Computed values

We ran AK13 on ilmenite-type ZnTiO3 [R-3] and found that its computed Eg^dir is 3.410 eV. When it is measured, the band gap is 3.06 eV.
When tetragonal strontium tin nitride SrSnN2 [I-42d] is calculated with GLLB-SC, the computed Eg^dir is 2.713 eV.
We ran r2SCAN+D3(BJ)-ATM on orthorhombic strontium yttrium silver selenide SrYAgSe3 [Cmcm] and found that its computed Eg^dir is 1.975 eV.
We ran evGW0@PBEsol on trigonal AlGeO3 [P-31m] (at 2.5 GPa) and found that its computed Eg^dir is 6.447 eV.
When monoclinic In2AlP2N [Cm] is calculated with AK13, the computed Eg^dir is 1.070 eV.
We ran HSE06 on CdTiTeO6 [P312] and found that its computed Eg^dir is 4.157 eV.
We ran HSE06 on BeZnGe2As4 [I-4] and found that its computed Eg^dir is 1.566 eV.
We ran revPBE0 on tetragonal Al5As3Sb2 [I-4m2] and found that its computed Eg^dir is 2.337 eV.
We ran HISS+SOC on monoclinic In4Al3P6Sb [Cm] and found that its computed Eg^dir is 2.144 eV.
When orthorhombic AlNbO4 (aluminum orthoniobate) [Cmmm] is calculated with HSE06, the computed Eg^dir is 3.052 eV.
We ran DSH on Rb2PbSe2O8 [R-3m] (on the lattice of K2PbSe2O8) and found that its computed Eg^dir is 7.369 eV.
We ran BLYP on orthorhombic K2MgH3F [Immm] (at 3 GPa) and found that its computed Eg^dir is 4.314 eV.
We ran PBEsol on monoclinic ZnTeO4 [P2/c] and found that its computed Eg^dir is 1.089 eV.
We ran HSE06 on rhombohedral CoIr3Sb4Se4 [R3] (using the CoIr3Sb4Te4 cell parameters) and found that its computed Eg^dir is 1.793 eV.
We ran HSE06 on triclinic Pt2IBr3 [P1] ((001) biaxial strain, ε = -3%) and found that its computed Eg^dir is 2.510 eV.
When cubic intermetallic MgZrIrAl [F-43m] (using the MgZrIrIn cell parameters) is calculated with HSE06, the computed Eg^dir is 1.782 eV.
We ran HISS+SOC on monoclinic BeIn2SnAs2P2 [C2] (at 2 GPa) and found that its computed Eg^dir is 1.762 eV.
We ran r²SCAN on In2P2S2Te5Se [P1] (+1% uniaxial strain along [010]) and found that its computed Eg^dir is 0.982 eV.
We ran HSE06 on cubic tantalum iridium silicide TaIrSi [F-43m] and found that its computed Eg^dir is 2.279 eV.
We ran HSE06 on rhombohedral Ca2LiO2Br [R-3m] and found that its computed Eg^dir is 4.659 eV.
When monoclinic PtSnSeS2 [C2/m] ((010) biaxial strain, ε∥ = -2.25%, ε⊥ = 0) is calculated with LDA (remark: doubtful: the step to a band edge, which was taken from another method's bands, may not hold here), the computed Eg^dir is 1.005 eV.
We ran LDA on monoclinic Cd2Si2P3As [C2] and found that its computed Eg^dir is 1.119 eV.
When trigonal Sn2TiS2Se4 [P-3m1] is calculated with CAM-B3LYP, the computed Eg^dir is 3.226 eV.
We ran r²SCAN on tetragonal BSi2P [I-42d] (uniaxial strain ∥ [100]: +2.4%) and found that its computed Eg^dir is 0.447 eV.